Calculated properties

| Crystal | Space group | System | experimental value | Theory | Remark | γ_surf [J m⁻²] |
|---|---|---|---|---|---|---|
| β-Ga2O3(100) | - | 17.9 Å thick layer | - | PW91 | doubtful: it includes the strain energy of another functional's geometry | 0.45 |
| alpha-cristobalite SiO2 | P41212 | (001) surface, 8.9 Å film | SiO2 (phase not stated): mean surface energy 0.307 J/m² (silica) | DFT-LDA | doubtful: it includes the strain energy of another functional's geometry | 2.15 |
| cubic Cs2GeF6(110) | No. 225 | 9.7 Å thick layer | - | MS2 | doubtful: it includes the strain energy of another functional's geometry | 0.15 |
| hexagonal HfReSi(10-10) | No. 189 | 12.0 Å thick layer | - | GGA-PBEsol | - | 3.09 |
| orthorhombic WHfO4(010) | No. 47 | 10.3 Å thick layer | - | PET-OMAD-S (machine-learned potential) | - | 1.46 |
| rock-salt ZrN(001) | No. 225 | 6.9 Å thick layer | - | SevenNet-0 (machine-learned potential) | - | 1.34 |
| orthorhombic Ag3Sn(100) | No. 59 | 4.7 Å thick layer | - | r2SCAN+D3(BJ) | doubtful: it includes the strain energy of another functional's geometry | 0.93 |
| α-CdSO4 | Pmn21 | (100) surface, 13.2 Å film | - | r2SCAN+D3(BJ) | doubtful: it includes the strain energy of another functional's geometry | 0.60 |
| tetragonal LuTiN2(110) | No. 123 | 6.7 Å thick layer | - | GGA-PBEsol | - | 1.13 |
| Cs2ClI | R-3m | (10-10) surface, 10.1 Å film | - | MACE-MPA-0 (machine-learned potential) | - | 0.27 |
| rock-salt TiN | Fm-3m | (110) surface, 10.4 Å film | - | DFT-LDA | doubtful: it includes the strain energy of another functional's geometry | 3.23 |
| orthorhombic Ca2CuO3(001) | No. 71 | 6.0 Å thick layer | - | optB88-vdW | - | 1.09 |